Calculated properties

compound  symmetry  method  result  experiment
HfTi2N4  Cmcm  r2SCAN+rVV10  crystal density 7.67 g/cm^3; decomposition energy (negative if stable) 19 meV atom⁻¹; cohesion energy 6.92 eV/atom; electronic density of states at the Fermi level N(EF) 0.06 per eV per atom  -
Sc4AsTe3  I4/mmm  r2SCAN+rVV10  crystal density 5.49 g/cm^3; decomposition energy (negative if stable) 87 meV atom⁻¹; cohesion energy 4.81 eV/atom; electronic density of states at the Fermi level N(EF) 0.48 per eV per atom  -
FeCo5Ga4  P4/mmm  r²SCAN  crystal density 8.98 g/cm^3; decomposition energy (negative if stable) 14 meV atom⁻¹; cohesion energy 4.17 eV/atom; electronic density of states at the Fermi level N(EF) 0.26 per eV per atom  -
NaMgF3  Pm-3m  r2SCAN+rVV10  crystal density 2.98 g/cm^3; decomposition energy (negative if stable) 55 meV atom⁻¹; cohesion energy 4.62 eV/atom  NaMgF3 (neighborite, Pnma): density 3.058 g/cm³ (X-ray density)
Li3FeSi2O7  P21  r²SCAN  crystal density 2.83 g/cm^3; decomposition energy (negative if stable) 78 meV atom⁻¹; cohesion energy 5.46 eV/atom  -
SiTeS  C2/m  r²SCAN  crystal density 3.17 g/cm^3; cohesion energy 3.70 eV/atom  -
SiN2  Pa-3  r2SCAN+rVV10  crystal density 4.27 g/cm^3; decomposition energy (negative if stable) 326 meV atom⁻¹; cohesion energy 5.53 eV/atom  -
V8Ga  R-3  r²SCAN  crystal density 6.49 g/cm^3; decomposition energy (negative if stable) 38 meV atom⁻¹; cohesion energy 4.56 eV/atom; electronic density of states at the Fermi level N(EF) 1.06 per eV per atom  -